DFT results

Q: What does r2SCAN give for Ba3In2(PO4)4 (P21/c) (at 300 K)?
A: The Λ_median of heat-carrying phonons is 22 nm, the median v_g of heat-carrying phonons is 2.4 km/s and the τ_median of heat-conducting phonons is 8.2 ps.